{"formula": "amorphous Si3N4 with 4.3 NH2 and 4.3 NH per nm²", "case": "reaction N-H* + HfI4 → N-HfI3* + HI at a full inhibitor layer of acetic acid (bound by AcOH + NH2* → C2H3O2* + NH3; 4.3 per nm²), less one molecule per cell,, 1.16 nm² cell", "xc": "r2SCAN+rVV10", "remark": "one patch of a glass that a learned potential made; the slab has a lower form", "partial charge of the reacting N atom at the transition state from Bader analysis [e]": -2.10, "partial charge of the reacting H atom at the transition state from Bader analysis [e]": 0.10, "partial charge of the reacting Hf atom at the transition state from Bader analysis [e]": 2.30, "partial charge of the reacting I atom at the transition state from Bader analysis [e]": -0.17}